DFT results

compound, space group, system, method, remark, result
LaSiBO5, P31, -, "MPB, on r2SCAN with the gap of HSE06", -, shortest wavelength with anomalous dispersion in a waveguide 529 nm
Ba2CuSi2O7, #113, "double counting: following, kelvin: 600", r2SCAN+DMFT at 600 K, -, magnetic-ion PDOS normalized to the total DOS at the poorer DMFT gap edge (0 when the gap is absent or determined by a wide band) 61 %
Ga5P3Se3, #25, -, DD-RSH-CAM with spin-orbit coupling, -, theoretical energy gap 1.81 eV
SiSe, Cmc21, temperature: 750, r2SCAN+rVV10, -, "maximum directional lattice thermal conductivity at 750 K from the Boltzmann transport equation with r2SCAN 5.69 W/mK; Tr(κL)/3 of the isotopically pure material at 750 K (BTE, r2SCAN functional) 3.65 W/mK; τ_4ph⁻¹/τ_tot⁻¹ for heat-carrying modes (r2SCAN-BTE, T = 750 K) 28.9 %; mean free path above which phonons carry half of the heat at 750 K (Boltzmann transport, r²SCAN) 7.5 nm; lattice contribution to the thermal conductivity along a at 750 K (Boltzmann transport, r2SCAN functional) 5.69 W/mK; b-axis κl at T = 750 K obtained by solving the BTE with the r²SCAN functional 0.50 W/mK"
Hg4BeSe5, I-4, (100) surface, r2SCAN+rVV10, -, IP 5.49 eV
Mn6Sn2CN, P4/mmm, -, r²SCAN, -, density 7.10 g cm⁻³; energy relative to competing phases -17 meV/atom; cohesive energy Ec 4.06 eV/atom; total density of states (TDOS) at EF 0.33 per eV per atom
Ca2Pd3Au, R-3m, -, r²SCAN, -, mean atomic volume 19.4 Å^3/atom
La2Rh3Ga5, #72, -, r²SCAN, -, "intraband plasma energy at the r2SCAN level 2.45 eV; ρ(300 K) for 8 nm × 8 nm wire from r2SCAN 88.3 micro-ohm cm; electrical resistivity due to phonon scattering at 77 K, calculated with Ziman's formula and the r2SCAN functional 14.44 micro-ohm cm; Drude relaxation time at 300 K (r2SCAN) 10.5 fs; temperature coefficient of the phonon-limited resistivity at 300 K in r2SCAN 0.351 % per K; ratio of the resistivity along the least conductive direction to that along the most conductive 1.75"
crednerite CuMnO2, -, -, derived from displacements and Berry phases for the dielectric response (r2SCAN), -, wavenumber of the lowest infrared-active vibration 124 cm-1
BiCrTeO6 (10-13), #163, -, r²SCAN, -, surface energy per unit area 1.01 J m⁻²
Ta4Al3, #191, -, "r2SCAN, for the best-conducting or the mean polarisation", above a zero of ε1 at 1.12 eV that is too damped to count, lowest plasmon energy ħω_p (highest-conductivity or averaged polarization) 19.75 eV
Zr3GeO, Cmcm, (130) surface, r²SCAN, -, work function φ 3.64 eV
ZrNb5C6, #12, -, r²SCAN, -, density 7.55 g cm⁻³; energy relative to competing phases 9 meV/atom; cohesive energy Ec 7.66 eV/atom; total density of states (TDOS) at EF 0.34 per eV per atom
Ti4MoC5, #194, -, "r2SCAN, Reuss's bound at 300 K", -, "BR (300 K, r2SCAN) 274.4 GPa"
SrAlGeF, P3m1, -, r²SCAN, -, density 4.14 g cm⁻³; energy relative to competing phases 124 meV/atom; cohesive energy Ec 4.31 eV/atom
CaSiTeO6, #149, "temperature: 300, grain: 20, mass of: Ca, mass: 137.3", "Boltzmann equation in r2SCAN, with Ca's mass set to 137.3", -, "average lattice thermal conductivity at 300 K for a grain size of 20 nm (BTE, r2SCAN, atomic mass of one element modified) 4.17 W/mK"